rhombohedral Ga₃Pu (R3̄m) / r2SCAN meta-GGA / cell volume per atom: 19 Å³/atom